First-principles data

| Crystal | Symmetry | System | Method | Remark | Result |
|---|---|---|---|---|---|
| dissociative electron ionisation of an isolated Ir(O)H molecule giving neutral IrH, O⁺ and 2 outgoing electrons | - | - | ωB97M-V//ωB97X-D3(BJ) | not checked against measurements | thermochemical threshold E$_{th}$(0 K) 18.27 eV |
| wurtzite AlN co-doped with Mg (16.7% of cation sites) and Hf (16.7% of cation sites) | - | (0001) film, +2% epitaxial strain, one Al$_{32}$Mg$_{8}$Hf$_{8}$N$_{48}$ SQS supercell, single-domain state | r²SCAN | not checked against measurements | elastic constant C$_{11}$ 291 GPa; elastic constant C$_{12}$ 121 GPa; elastic constant C$_{13}$ 118 GPa; elastic constant C$_{33}$ 181 GPa; elastic constant C$_{44}$ 112 GPa |
| gallium(III) phosphide | - | substitutional As on the Ga site | r²SCAN | - | Q$_{Bader}$(As), q = +2 0.28 e; Q$_{Bader}$(As), q = +1 0.33 e; Q$_{Bader}$(As), q = 0 0.36 e; Q$_{Bader}$(As), q = -1 0.18 e |
| cleavage of the Ge–O bond of Ge(OH)$_{3}$-OH by F⁻ in water | - | extra explicit waters: 3, etchant: 1 M, mechanism: associative | ωB97M-V/C-PCM//B3LYP-D4 | this method missed its lab check | relative Gibbs energy of the pre-reactive complex (25 °C, separated reactants as zero) 5.3 kJ/mol; activation free energy from the separated reactants to the first transition state (Ge–F bond formation) at 25 °C 15.2 kJ/mol; free energy of intermediate 1 (adduct) at 25 °C with respect to the separated reactants -4.6 kJ/mol; Gibbs free energy of the second intermediate (adduct) relative to the separated reactants at 25 °C 54.2 kJ/mol; ΔG‡ for Ge-O cleavage with H transfer via TS3 measured from the separated reactants at 25 °C 57.8 kJ/mol; Gibbs free energy change from the separated reactants to the product complex at 25 °C -5.5 kJ/mol |
| Ru(0001) (clean surface) | - | reaction RuCp2 → C10H9Ru* + H* (by C-H scission; RuCp2 = bis(cyclopentadienyl)ruthenium) at a full inhibitor layer of ethanol (bound by EtOH → C2H5O* + ½ H2; 5.7 per nm²), surface cell area 1.57 nm² | r²SCAN+rVV10 | an unconfirmed saddle; the inhibitors move aside, over an unknown barrier | Bader atomic charge of the Ru atom taking part in the reaction, at the transition state 0.09 e; Bader atomic charge of the C atom taking part in the reaction, at the transition state -0.28 e; Bader atomic charge of the H atom taking part in the reaction, at the transition state -0.02 e |
| zinc-blende SiGe | F-43m | interstitial F, an ordered alloy, net spin 0 μB at charge +1 and 1 μB at charge 0 | r²SCAN | the same atoms are lower as another defect; one charge is never the lowest (negative U); from an extrapolated curve; such barriers missed their lab check, and real ones can be far lower | classical electron trapping barrier from configuration-coordinate potential energy curves, defect charge +1 before capture 0.00 eV; nonradiative electron capture barrier in the Marcus approximation, charge state +1 before capture 0.00 eV; Marcus activation energy for hole capture by the defect in charge state 0 0.15 eV |
| bare m-HfO$_{2}$(-111) surface | - | reaction Hf* + ZrCl4(g) → [1 Zr in Hf's place]* + HfCl4(g) at a top Hf atom (originally bonded to 6 O), 1.31 nm² supercell | rev-vdW-DF2//r²SCAN+rVV10 | not checked against measurements | calculated reaction energy of the conversion reaction -0.01 eV |
| diamond cubic Si | Fd-3m | interstitial Fe next to interstitial H, charge 0, spin 3/2, about Cs symmetry, nucleus: Si with 4 Si at 2.36 to 2.39 Å, 2.94 Å from the atom with the most spin | DD-PBE0 on HSE06 geometries | the isotropic part lacks core polarization | ²⁹Si isotropic hyperfine coupling constant -12.5 MHz; silicon-29 dipolar hyperfine coupling constant (A∥ − A$_{iso}$)/2 -0.85 MHz |
| one absorbed water molecule (undissociated or split into a hydroxyl pair) in amorphous InGaZnO$_{4}$ at a reduced mass density of 4.75 g/cm³ | - | at a site beside a void where it rests at charge 0 as two hydroxyls, with O bonded to Zn at 2.01 Å, In at 2.29 Å, In at 2.30 Å, and O bonded to Ga at 1.91 Å, In at 2.35 Å, Fermi level at the conduction band minimum, against water vapour | DD-PBE0 | a learned potential made the glass; not checked against measurements, and a related check on crystals missed; without dispersion; one site in one model | energy required to form the defect in charge state 0 -1.23 eV |
| SiH$_{3}$F* dissociation to SiH$_{3}$* + F* at the (110) surface of molybdenum | - | - | optB88-vdW//rev-vdW-DF2 | the same calculation in rev-vdW-DF2 missed its lab check; it probably has a faster way to split | activation barrier relative to the adsorbed reactant 1.30 eV; apparent activation energy relative to the gas-phase reactant -1.00 eV |
| cementite-type Pd$_{3}$P | - | - | optB88-vdW//rev-vdW-DF2 | not checked against measurements; counts from a falsely ferromagnetic state of an element | ΔG$_{f}$ at T = 200 °C (harmonic, reference states: solid Pd, black P) -0.443 eV atom⁻¹; ΔG$_{f}$ at T = 300 °C (harmonic, reference states: solid Pd, black P) -0.446 eV atom⁻¹; ΔG$_{f}$ at T = 400 °C (harmonic, reference states: solid Pd, black P) -0.450 eV atom⁻¹ |
| amorphous 4:2:3 indium-gallium-zinc oxide | - | O atom (bonded to 1 In and 2 Zn; 2.88 Å from the defect) at an O vacancy holding one H (charge -1; as H on metal; the missing O was bonded to 1 In, 1 Ga and 2 Zn; nearest metals In at 1.4 Å, In at 2.1 Å, In at 2.1 Å, Zn at 3.0 Å and Ga at 3.4 Å) | HSE06 on r²SCAN geometries | such values missed their lab check; a learned potential made the glass; metals trap two of the electrons, and in HSE06 such forms are almost never as stable as charge +1 | ¹⁷O quadrupole coupling constant (C_Q) 4.55 MHz |
| 4H-SiC | P63mc | interstitial Fe, net spin 2 μB at charge 0 and 1 μB at charge -1 | HISS | such values missed their lab check | vertical optical transition energy for electron ionization at q = -1 0.99 eV; vertical PL energy, valence band hole captured by the defect at q = -1 2.69 eV; Franck-Condon photoionization energy for hole release from charge 0 3.65 eV |
| gaseous LiMe⁻ | - | doublet, anion of: methyllithium | ωB97X-D3(BJ) | more diffuse functions might bind the anion more | R_Li–C 2.021 Å |
| Hf on free-standing graphene with a quadruple vacancy formed by removing one C and its three nearest neighbours | - | - | rev-vdW-DF2 on r²SCAN+rVV10 geometries | the same calculation in r2SCAN+rVV10 missed its lab check | maximum binding energy over all sites, relative to the free atom (positive = bound) 6.56 eV; E$_{TS}$ (through-sheet penetration, free atom = 0) -6.38 eV; energy of the most strongly bound site measured from the adatom state on the pristine sheet -4.94 eV; transition-state energy for passing through the sheet, relative to an adatom on the pristine sheet -4.76 eV |
| alpha-Al2O3 | R-3c | interstitial O, in its lowest form at each charge | DD-r²SCAN | not checked against measurements | relaxation volume of the defect with charge +1, electron chemical potential at the VBM 9.8 Å³; defect relaxation volume in charge state +1 at E$_{F}$ = E$_{CBM}$ 17.8 Å³ |